ZrO2 in No. 137, tetragonal polymorph, stretched along [100] under uniaxial stress by DFT-r2SCAN => interatomic distance of the most elongated Zr-O neighbor pair at 0% strain in tension 2.399 Å, interatomic distance of the most elongated Zr-O neighbor pair at 1% strain in tension 2.415 Å